DFT results

## low-density a-InGaZnO4 (ρ = 5.53 g/cm³), O atom (bonded to 3 In and 1 Ga; 2.77 Å from the defect) at an O vacancy (charge 0; the missing O was bonded to 2 Ga and 3 Zn; nearest metals Zn at 1.7 Å, Ga at 1.7 Å, Ga at 2.3 Å, Zn at 2.4 Å and Zn at 2.5 Å)
DFT-r2SCAN results
remark: not checked against measurements; a learned potential made the glass; with the core hole its sign may differ
O 1s XPS binding energy shift (initial-state approximation) referenced to the mean of all O sites in the defect-free film: 0.36 eV
O 1s BE shift (initial state only, same atom, defective minus pristine): -0.27 eV